Computed values

Crystal & System & Theory & Remark & Result \\
\hline
a 6-atom Al cluster on Rh(111) & lowest flat-lying form & DFT (PBEsol) & - & minimum Al–Al distance within the cluster 2.76 Å; distance to the nearest surface Rh atom 2.40 Å; net atomic charge summed over the cluster, Bader method 6.66 e; sum of the Hirshfeld spin moments of the cluster atoms 0.0 μB; energy to detach the cluster from the support with its shape held frozen (positive if bound) 18.25 eV \\
6-atom aluminum nucleus on the surface of monolayer WSe₂ & lowest heaped or upright form & r²SCAN+rVV10 & - & minimum Al–Al distance within the cluster 2.55 Å; distance to the nearest surface Se atom 2.87 Å; net atomic charge summed over the cluster, Bader method 0.77 e; sum of the Hirshfeld spin moments of the cluster atoms 0.0 μB; energy to detach the cluster from the support with its shape held frozen (positive if bound) 1.45 eV \\
Al3 supported on 4H-SiC(0001) with one H bonded to every surface Si atom & lowest heaped or upright form & r²SCAN+rVV10 & - & minimum Al–Al distance within the cluster 2.50 Å; distance to the nearest surface H atom 2.87 Å; net atomic charge summed over the cluster, Bader method 0.05 e; sum of the Hirshfeld spin moments of the cluster atoms 0.9 μB; energy to detach the cluster from the support with its shape held frozen (positive if bound) 0.27 eV \\
a 4-atom Al cluster on bare cubic TaN(100), distorted & lowest flat-lying form & DFT (PBEsol) & a soft, vacancy-free slab, unlike the real crystal & minimum Al–Al distance within the cluster 2.86 Å; distance to the nearest surface N atom 1.94 Å; net atomic charge summed over the cluster, Bader method 1.99 e; sum of the Hirshfeld spin moments of the cluster atoms 0.0 μB; energy to detach the cluster from the support with its shape held frozen (positive if bound) 9.35 eV \\
Al_5 on bare Si(100)-p(2×2) with tilted (buckled) dimers & lowest heaped or upright form & r²SCAN+rVV10 & - & minimum Al–Al distance within the cluster 2.52 Å; distance to the nearest surface Si atom 2.44 Å; net atomic charge summed over the cluster, Bader method 3.45 e; sum of the Hirshfeld spin moments of the cluster atoms 0.5 μB; energy to detach the cluster from the support with its shape held frozen (positive if bound) 9.79 eV \\
4-atom Al cluster on TiN(111) capped by 1 ML O occupying the N sites of the following layer & lowest flat-lying form & r²SCAN+rVV10 & an idealized termination & minimum Al–Al distance within the cluster 2.69 Å; distance to the nearest surface O atom 1.83 Å; net atomic charge summed over the cluster, Bader method 5.16 e; sum of the Hirshfeld spin moments of the cluster atoms 0.0 μB; energy to detach the cluster from the support with its shape held frozen (positive if bound) 8.82 eV \\
aluminum cluster containing 2 atoms, supported on molybdenum(110) & lowest flat-lying form & r²SCAN+rVV10 & - & minimum Al–Al distance within the cluster 2.68 Å; distance to the nearest surface Mo atom 2.55 Å; net atomic charge summed over the cluster, Bader method 1.01 e; sum of the Hirshfeld spin moments of the cluster atoms 0.0 μB; energy to detach the cluster from the support with its shape held frozen (positive if bound) 7.15 eV \\